crystal	symmetry	case	functional	remark	principal ⁹¹Zr hyperfine value (smallest in size) [MHz]	principal ⁹¹Zr hyperfine value (middle in size) [MHz]	principal ⁹¹Zr hyperfine value (largest in size) [MHz]
monoclinic ZrO$_{2}$	P2$_{1}$/c	$\mathrm{H_{i}}$, charge 0, spin 1/2, about C1 symmetry, nucleus: Zr with 7 O at 2.05 to 2.30 Å, 5.71 Å from the atom with the most spin	hybrid DFT (HSE06)	hardly checked against measurements for such a metal; this charge is never the stable one; much of the isotropic part may be the PAW potential's error; the isotropic part is numerically unsure by about 3 MHz; the orbital term is left out, and may be large; the isotropic part lacks core polarization	-5.23	-6.21	-6.62
ordered Hf$_{0.5}$Zr$_{0.5}$O$_{2}$	Pc	$\mathrm{Cu_{Hf}}$, polar orthorhombic phase, Hf and Zr in alternate (001) planes, charge -2, spin 1/2, about C1 symmetry, nucleus: Zr with 7 O at 2.02 to 2.37 Å, 3.62 Å from the atom with the most spin	hybrid DFT (HSE06)	hardly checked against measurements for such a metal; the isotropic part is numerically unsure by about 3 MHz; the isotropic part lacks core polarization	-0.93	-1.15	-2.01